1. AgNi₅Se₈ (No. 119), neutral antisite Ag on the Ni sublattice (6-fold site), calculated in a cell of 28 atoms: SG4 DOS near EF (about ±0.4 eV) 0.680 states/eV per atom
2. Sc4Pt2PdCu (R-3m), neutral Pd-on-Pt antisite, 32-atom cell: HSEsol DOS near EF (about ±0.4 eV) 0.475 states/eV per atom
3. Hf₁₀PtSb₅ (No. 5), neutral H interstitial, calculated in a cell of 32 atoms: BLYP DOS near EF (about ±0.4 eV) 0.639 states/eV per atom
4. ScHfZnIn (P4mm), Ga substituting for Zn, 1 in 8: optPBE-vdW DOS near EF (about ±0.4 eV) 0.811 states/eV per atom
5. Mg₂Au₃Bi (No. 123): HSE06 DOS near EF (about ±0.4 eV) 0.346 states/eV per atom
6. Mg₇Ga₄ (No. 187), neutral Mg self-interstitial, calculated in a cell of 33 atoms: HSE06 DOS near EF (about ±0.4 eV) 0.272 states/eV per atom
7. FeB4 (Pnnm): GGA-PBEsol DOS near EF (about ±0.4 eV) 0.356 states/eV per atom
8. Ti3Al7 (P-1), Ga substituting for Al (site 3 of 4), 1 in 21: HSEsol DOS near EF (about ±0.4 eV) 0.340 states/eV per atom
9. YCu₂Ga₂ (No. 139), neutral Y-site vacancy, calculated in a cell of 25 atoms: LDA DOS near EF (about ±0.4 eV) 0.494 states/eV per atom
10. Ti₂ZrMoC₄ (No. 160), neutral C-site vacancy (next to 3 Mo and 3 Zr), calculated in a cell of 32 atoms: r²SCAN (remark: doubtful: the average over energy may be far from the value at the Fermi level itself, and can even change the other way) DOS near EF (about ±0.4 eV) 0.269 states/eV per atom
11. La₃ScO (No. 166): HSE06 DOS near EF (about ±0.4 eV) 0.758 states/eV per atom
12. Ca₃Pd₉B₂Sn (No. 164), substitutional Na impurity at the Ca site (12-fold site), 1 out of 6: r²SCAN DOS near EF (about ±0.4 eV) 0.321 states/eV per atom
13. La2AgSi3 (Fmmm): r²SCAN+SOC DOS near EF (about ±0.4 eV) 0.383 states/eV per atom
14. La₂CuZnSi₂ (No. 187): r²SCAN+SOC DOS near EF (about ±0.4 eV) 0.608 states/eV per atom
15. Sc4Ru2GaSn (R-3m): GGA-PBEsol DOS near EF (about ±0.4 eV) 0.512 states/eV per atom
16. RbIn₄ (No. 139), neutral In-site vacancy (5-fold site), calculated in a cell of 25 atoms: GGA-PBEsol DOS near EF (about ±0.4 eV) 0.426 states/eV per atom
17. Pd₁₃Cu₃ (No. 38), neutral antisite Pd on the Cu sublattice (next to 2 Cu and 10 Pd), calculated in a cell of 32 atoms: GGA-PBEsol DOS near EF (about ±0.4 eV) 1.486 states/eV per atom
18. Y₆ZnTe₂ (No. 189): r²SCAN+SOC DOS near EF (about ±0.4 eV) 1.162 states/eV per atom
19. LaCu₂GeSi (No. 107): HSE06 DOS near EF (about ±0.4 eV) 0.226 states/eV per atom
20. TiTa₂NbC₄ (No. 123), neutral antisite Nb on the Ti sublattice, calculated in a cell of 32 atoms: HSE06 DOS near EF (about ±0.4 eV) 0.268 states/eV per atom
21. TaWS₃Se, neutral W-site vacancy in a sheet, calculated in a cell of 36 atoms: r²SCAN DOS near EF (about ±0.4 eV) 0.433 states/eV per atom
22. Ca3MgIn12 (P4/mmm), neutral In vacancy (site 5 of 5), 32-atom cell: r²SCAN DOS near EF (about ±0.4 eV) 0.484 states/eV per atom
23. Pd₇Cu₂ (No. 162), substitutional Zn impurity at the Cu site, 25% Zn doping: TASK DOS near EF (about ±0.4 eV) 1.055 states/eV per atom
24. ScZrCoGe₂ (No. 12), substitutional Ti impurity at the Sc site, 16.7% Ti doping: GGA-PBEsol DOS near EF (about ±0.4 eV) 0.628 states/eV per atom